Simulation summary

Y5NiAg4 [P4/mmm]; r²SCAN; heat of formation: -0.31 eV/atom
BiZnO2F [P21/m, No. 11]; r2SCAN+rVV10; Zn quadrupolar coupling constant C_Q (absolute value): 10.1 MHz; frequency of the uppermost Zn NQR line: 2.99 MHz; principal component of the electric field gradient at the fluorine site: 5.38 ×10²¹ V/m²; EFG asymmetry parameter η at the F site: 0.47